r²SCAN+rVV10 predicts that an isolated slab with 6 metal-atom layers built from bulk ferroelectric Pca21 Hf0.5Zr0.5O2 in the (100) orientation (P ∥ c, alternating Hf/Zr planes, 1 O_ads (peroxo) per face per 26 Å²) (remark: not checked against measurements) has a mean bond length of peroxide O bound to 2 cations (at the polarization's negative face) of 2.20 Å and a mean Bader charge of peroxide O bound to 2 cations (at the polarization's negative face) of -0.69 e.